1. diffusion of the Ni vacancy along the Σ9 (221)[1-10] symmetric tilt grain boundary in CsCl-type NiAl: r²SCAN (remark: not checked against measurements) point-defect segregation energy from bulk NiAl (negative if exothermic) -0.11 eV